Calculated properties

r2SCAN+rVV10 predicts that Re adatom on free-standing graphene with a divacancy having 4 edge C atoms substituted by O (remark: this method missed its lab check; a lower state that displaces an atom of the sheet isn't counted) has an energy relative to bulk Re (at its deepest site) of 5.21 eV and an energy relative to an adatom on the pristine sheet (at its deepest site) of -2.58 eV.